First-principles data

At the HSE06 ΔSCF on r2SCAN+rVV10 geometries level, a surface Al atom (bonded to 3 O, and to Cl of the adsorbate; 0.5 Å above the adsorbate-free surface's top heavy atom) beside reacted SiH3Cl (split into SiH3 (on O) and Cl (on Al)) on bare alpha-Al$_2$O$_3$ (0001) (surface concentration Γ = 0.73 nm⁻²) (remark: its lab check passed, but had no case like this; other products may be lower) shows a ΔBE(Al 2p3/2) vs. the substrate peak of -0.82 eV.